Mo-Nb-Pd compound MoNb6Pd (I4/mmm, #139) / PBEsol / C33: 296.0 GPa / C44: 65.13 GPa / Poisson's ratio (Voigt–Reuss–Hill average): 0.354 / longitudinal acoustic velocity (polycrystalline average): 5.570 km s⁻¹ / transverse wave speed cT in a polycrystalline solid: 2.647 km s⁻¹ / Debye temperature (elastic): 345.5 K
Ti-Mo compound Ti3Mo4 (R3m, #160) / PBEsol / C33: 295.4 GPa / C44: 69.52 GPa / Poisson's ratio (Voigt–Reuss–Hill average): 0.354 / longitudinal acoustic velocity (polycrystalline average): 5.906 km s⁻¹ / transverse wave speed cT in a polycrystalline solid: 2.804 km s⁻¹ / Debye temperature (elastic): 377.4 K